DFT results

Q: What does scalar-relativistic MP2 give for the Mo + Xe system (two neutral atoms in free space) (energies in the center-of-mass system, collision at zero impact parameter, lowest state found) (remark: not checked against measurements)?
A: The r_min at 1 eV is 2.505 Å, the r_min at 10 eV is 1.865 Å, the r_min at 30 eV is 1.577 Å, the r_min at 100 eV is 1.262 Å, the r_min at 300 eV is 0.981 Å and the r_min at 1000 eV is 0.713 Å.

Q: What does transition-state theory on RPBE//r2SCAN+rVV10 give for the ligand transfer F* + AlCl3 → Cl* + AlFCl2, which hands Cl to a top Ga atom (originally bonded to 3 F and 2 O) on fluorinated β-Ga2O3(010), with 11.6 F per nm² (1.37 nm² cell) (remark: r2SCAN+rVV10 missed its lab check on barriers; a higher saddle may lie on the way; the products lie above the transition state; the surface is metastable, as it has a lower form)?
A: The base-10 logarithm of the forward rate constant in s⁻¹ at 150 °C, with the adsorbed state as the initial state is 0.4, the base-10 logarithm of the forward rate constant in s⁻¹ at 250 °C, with the adsorbed state as the initial state is 2.8 and the base-10 logarithm of the forward rate constant in s⁻¹ at 350 °C, with the adsorbed state as the initial state is 4.4.

Q: What does r2SCAN+rVV10 give for a Co dopant on an Al site in ordered In0.75Al0.25As (P-43m, #215) (ordered alloy)?
A: The number of singly occupied orbitals in the -1 charge state is 3 and the m_loc(Co), q = -1, PAW-sphere projection is 2.27 μ_B.

Task: estimate the r²SCAN result for wurtzite AlN with Hf on 8.33% of the cation sites and C on 8.33% of the anion sites (fully relaxed Al44Hf4C4N44 supercell, one special quasi-random structure) (remark: not checked against measurements).
Answer: lattice constant a 3.177 Å and c lattice parameter 4.952 Å

Task: estimate the transition-state theory on CCSD(T)//ωB97M-V result for the gas-phase reaction IrCl3 + H2 → IrHCl2 + HCl (remark: not checked against measurements; the program warned about an electronic state; oxidative addition wasn't searched).
Answer: log10 of the effective first-order rate constant in s⁻¹ for 100 Pa of coreactant at 200 °C 2.6, log10 of the effective first-order rate constant in s⁻¹ for 100 Pa of coreactant at 300 °C 3.0 and log10 of the effective first-order rate constant in s⁻¹ for 100 Pa of coreactant at 400 °C 3.3

Task: estimate the HSE06 on r2SCAN geometries result for As-doped Ge (Fd-3m, 6.8×10²⁰ cm⁻³, 1.56 at.% substitutional As) (non-SOC calculation, ordered array of neutral impurities, host at its undoped r2SCAN lattice constants, conduction band edge defined at L) (remark: this method missed its lab check).
Answer: Moss–Burstein shift from rigid-band filling of the pure host to the same electron concentration 0.461 eV, Drude effective mass of the dopant-free host with as many conduction electrons, modelled with rigid bands 0.167 m_0 and unscreened plasma frequency ħω_p (rigid-band model of the undoped host, same electron density) 2.37 eV

Task: estimate the r2SCAN+rVV10 result for the etch step ClF3(g) → ClF2 (on 1 O) + F (on 1 Ti) (ClF3 breaking its Cl-F bond) on adsorbate-free rutile-type TiO2(110) (lateral cell area of 1.15 nm²) (remark: not checked against measurements; sensitive to the slab's thickness).
Answer: adsorption energy of the reactant in the initial state, negative when bound -0.92 eV and reaction energy with the separated reactants as the zero of energy -1.84 eV

Task: estimate the rev-vdW-DF2 result for B-for-N substitution in a suspended h-BN monolayer (remark: such values missed their lab check).
Answer: ε(+/0) − Ev -0.55 eV, ε(+1/0) vs. vacuum -6.53 eV, ε(0/-) − Ev 2.97 eV and ε(0/-1) vs. vacuum -3.00 eV

Task: estimate the r2SCAN+rVV10 result for the H2 + clean bixbyite In2O3(111) system (intact molecule, surface coverage 0.56 nm^-2).
Answer: shortest nonbonded distance from H of the adsorbed species to In of the substrate surface 2.85 Å and largest H-H bond length change upon adsorption 0.009 Å

Task: estimate the HSE06 ΔSCF on HSE06+D3(BJ) geometries result for an O atom (bonded to 2 Si at 1.62 to 1.63 Å with an angle of 124°; 6.4 Å into the amorphous SiO2 from the interface) in a stack of amorphous SiO2 on monolayer MoS2 (remark: atoms' shifts narrowly missed their lab check; one small model of the interface).
Answer: core-level shift (CLS) of O 1s from its mean binding energy at interior sites of the amorphous SiO2 -0.04 eV

Task: estimate the rev-vdW-DF2//r2SCAN+rVV10 result for the etch step (*O)SiF3 + HBr(g) → *OH + SiBrF3(g) (HBr breaking the last Si-O back bond; once the site has reacted with 2 HF) on α-cristobalite SiO2(101) at a single-silanol coverage of 4.9 groups/nm² (periodic slab with a lateral area of 1.63 nm²) (remark: not checked against measurements).
Answer: energy of reaction for infinitely separated reactants and products 0.37 eV, ΔE_rxn from isolated reactants to adsorbed products (before desorption) 0.02 eV and desorption energy of the gas-phase product 0.34 eV

Task: estimate the ωB97M-V//r2SCAN+rVV10 result for gaseous AlFCl2 (remark: only r2SCAN+rVV10 has a lab check's verdict).
Answer: E(dimer) − 2E(monomer), per dimer -2.01 eV

Q: What does r²SCAN give for H trapped at a vacancy in Zr (P63/mmc) (vacancies in equilibrium, under 1 bar of H2, if no compound forms) (remark: not checked against measurements)?
A: The log10 of the hydrogen solubility (atoms per host atom) at 100 °C is -22.5, the log10 of the hydrogen solubility (atoms per host atom) at 400 °C is -13.6 and the log10 of the hydrogen solubility (atoms per host atom) at 800 °C is -9.5.

Task: estimate the r²SCAN result for an In atom (bonded to 6 O; 2.54 Å from the defect) at interstitial H (charge +1; as a hydroxyl; nearest metals Ga at 2.4 Å, In at 2.5 Å, Ga at 2.7 Å, Ga at 2.8 Å and In at 3.2 Å) in amorphous In-Ga-Zn oxide (In:Ga:Zn = 2:2:1) (remark: not checked against measurements; a learned potential made the glass; without the cell's charged background, about 0.2 eV higher per unit of positive charge; with the core hole its sign may differ).
Answer: initial-state In 1s core-level binding energy shift relative to the In average in the defect-free film 0.24 eV and initial-state indium 1s core-electron binding energy minus that of the same atom without the defect 0.01 eV

Q: What does r2SCAN+rVV10 give for a freestanding ZrO2 membrane with (-111) faces and 5 cation layers, derived from the monoclinic P21/c polymorph (2 O replaced by 2 F apiece on each surface per 44 Å² cell) (remark: not checked against measurements)?
A: The average bond length d_avg of O coordinated to 3 metal atoms at the surface with lower E_vac is 2.10 Å, the average QTAIM atomic charge of O coordinated to 3 cations at the surface with the lower vacuum level is -1.30 e, the average bond length d_avg of O coordinated to 4 metal atoms at the surface with lower E_vac is 2.20 Å and the average QTAIM atomic charge of O coordinated to 4 cations at the surface with the lower vacuum level is -1.34 e.

Q: What does rev-vdW-DF2 on r2SCAN+rVV10 geometries give for one Ni atom on free-standing monolayer h-BN with a divacancy (remark: not checked against measurements; leaving the opening costs more)?
A: The barrier to cross the sheet from its landing position is 0.27 eV.

Task: estimate the r²SCAN result for Y on Cu's site at the extrinsic stacking fault on (111) in Cu (Fm-3m) (remark: not checked against measurements).
Answer: ΔE_seg (site adjacent to the fault plane, nearest position, negative = segregation favored) -0.077 eV

Q: What does r2SCAN-D4//PBE0-D3(BJ) give for the gas-phase reaction Ga(NEtMe)3 + NH3 → Ga(NH2)(NEtMe)2 + HNEtMe (remark: not checked against measurements; the saddle lies below the separated products; the reactants first form a complex; the barrier from the reactants' complex may be much higher)?
A: The single-step enthalpy of the transition state relative to separated reactants at 298 K is -20.3 kJ/mol.

Task: estimate the ωB97M-V//ωB97X-D3(BJ) result for the gas-phase ion-pair formation e⁻ + TiCl(OMe)2 → TiCl(OMe)⁺ + OCH3⁻ + e⁻ (remark: not checked against measurements).
Answer: reaction threshold energy from thermochemistry at 0 K 10.18 eV

Task: estimate the r²SCAN result for B at the (11-24)[1-100] symmetric tilt grain boundary in hcp Ru (one solute atom per 0.65 nm²) (remark: not checked against measurements; the host has moments that may be an artifact).
Answer: EFS^seg (interstitial site in bulk Ru, solute unmoved by the cleavage, negative = binding) -1.95 eV

Task: estimate the r2SCAN+rVV10 result for wurtzite AlN with Li on 4.17% of the cation sites and V on 4.17% of the cation sites (stress-free, one quasi-random Al44Li2V2N48 cell) (remark: not checked against measurements).
Answer: lattice constant a 3.115 Å and c lattice parameter 4.969 Å

Task: estimate the ωB97M-V/SMD//B3LYP-D4 with no outer waters result for the aqueous conversion of [In(C4H5O6)(H2O)5]²⁺ (octahedral, singlet, ligand bound by 1 carboxyl O, protonated at alcohol O ×2 and carboxyl O) to [In(C4H5O6)(H2O)6]²⁺ (capped trigonal prismatic, singlet, ligand bound by 1 carboxyl O, protonated at alcohol O ×2 and carboxyl O) (balanced by liquid water; ligand, in any protonation state: L-tartrate) (remark: not checked against measurements).
Answer: standard-state Gibbs free energy change (25 °C) 13.3 kJ/mol

Q: What does PBEsol ΔSCF on r2SCAN geometries give for the C–Sn complex (C_{i}–Sn_{Si}) in diamond cubic Si (charge 0, atom: C with 3 Si at 1.74 to 1.79 Å, part of the defect) (remark: such values missed their lab check; one k-point can split like atoms by about 0.3 eV)?
A: The C 1s core-level binding energy shift relative to substitutional C on the Si site in charge state 0 is -2.36 eV.

Q: What does rev-vdW-DF2 give for surface decomposition of SiBrI3* to SiI3* + Br* on the Si termination of tetragonal-phase WSi2(112) (remark: this method missed its lab check; the barrier may be far too high, as the path may not begin at the reactant's lowest pose; the saddle is mainly another motion than the bond's breaking; further bonds break past the saddle)?
A: The TS energy vs. gas-phase reactant is -1.21 eV.

Q: What does optB88-vdW//rev-vdW-DF2 give for formation of cyclo[CH2CH2CH2CH2CH]* and H* from cyclo[CH2CH2CH2CH2CH2]* on the Mo(111) facet (remark: the same calculation in rev-vdW-DF2 missed its lab check)?
A: The forward activation barrier from the adsorbed reactant is 0.44 eV and the TS energy vs. gas-phase reactant is -0.18 eV.

Task: estimate the harmonic transition-state theory on rev-vdW-DF2 result for CH2(ads) → CH(ads) + H(ads) on C54-TiSi2(131) (Si/Ti termination, a < b < c) (remark: this method missed its lab check on barriers).
Answer: log10 of the forward rate constant in s⁻¹ at 200 °C 5.6, log10 of the forward rate constant in s⁻¹ at 300 °C 6.9, log10 of the forward rate constant in s⁻¹ at 400 °C 7.9 and log10 of the reverse rate coefficient in s⁻¹ per surface site at 300 °C, for unit coverages of the reacting species 7.8

Q: What does HSE06 on r2SCAN+rVV10 geometries give for tetragonal (P42/nmc) ZrO2 with Ca on 3.12% of the cation sites and compensating vacancies on 1.56% of the O sites (stress-free, one quasi-random Zr31CaO63 cell) (remark: not checked against measurements)?
A: The E_HOMO − E_HOMO(polar Pca2_1 phase), anion-aligned is -0.08 eV and the ΔE_CBM vs polar Pca21 phase (anion alignment) is 0.41 eV.

Task: estimate the r2SCAN+rVV10 result for BuNH2 adsorbed on hydroxylated α-Al2O3(0001), with 15.3 bridging OH per nm² (intact molecule, surface coverage 0.73 nm^-2) (remark: not checked against measurements).
Answer: E_slab+ads − E_slab − E_ads,free -0.77 eV

Q: What does rev-vdW-DF2 on r2SCAN+rVV10 geometries give for one Cr atom on free-standing monolayer 1T-SnS2 with two S vacancies, one in each face and as close as they can be (remark: the same calculation in r2SCAN+rVV10 missed its lab check)?
A: The −ΔE_ads at the most stable site, relative to the free atom is 4.89 eV, the transition-state energy for penetration relative to the free atom is -2.01 eV, the lowest-energy-site energy with respect to an adatom on the pristine monolayer is -1.29 eV and the transition-state energy of through-layer migration, adatom on the pristine layer as reference is 1.59 eV.

Task: estimate the r2SCAN+rVV10 result for the reaction [C2H3O2]* + Hf(MeCp)2Me2 → Me* + [C2H3O2]Hf(MeCp)2Me* (Hf(MeCp)2Me2 = dimethylbis(methylcyclopentadienyl)hafnium) at a full inhibitor layer of acetic acid (bound by AcOH + OH* → C2H3O2* + H2O; 6.7 per nm²), less one molecule per cell, on amorphous HfO2 surface with an OH density of 6.7 nm⁻² (lateral cell area: 1.19 nm²) (remark: one patch of a glass that a learned potential made).
Answer: reacting Hf-O distance at the transition state 2.30 Å, shorter of the two C-Hf distances involved in the reaction at the transition state 2.55 Å and longer reacting C–Hf bond distance at the saddle point 2.68 Å

Q: What does ωB97M-V//ωB97X-D3(BJ) give for the gas-phase dissociation BBr3(NCMe) → BBr2(NCMe) + Br (NCMe: acetonitrile) (remark: not checked against measurements)?
A: The 0 K bond dissociation energy is 2.89 eV.

Task: estimate the transition-state theory on HSE06-D3(BJ)//r2SCAN+rVV10 result for the reaction N-AlCl2* + NH3 → N-AlCl(NH2)* + HCl (co-reactant's ligand exchange; following N-H* + AlCl3 → N-AlCl2* + HCl; the grafted Al is bonded to one N and two NH2 of the surface) on AlN(10-10) with NH2 on every surface Al and H on every surface N, one per atom (0.93 nm² slab cell) (remark: r2SCAN+rVV10 missed its lab check on barriers; a higher saddle may lie on the way; the products lie above the transition state).
Answer: log10 r (r in s⁻¹ per free site), from the gas phase at 1 Torr and 100 °C -4.9, log10 r (r in s⁻¹ per free site), from the gas phase at 1 Torr and 200 °C -3.5, log10 r (r in s⁻¹ per free site), from the gas phase at 1 Torr and 300 °C -2.6, log10 r (r in s⁻¹ per free site), from the gas phase at 1 Torr and 400 °C -1.9, base-10 logarithm of the rate constant (s⁻¹) at 100 °C, with the adsorbed state as the initial state -0.6 and base-10 logarithm of the rate constant (s⁻¹) at 200 °C, with the adsorbed state as the initial state 2.0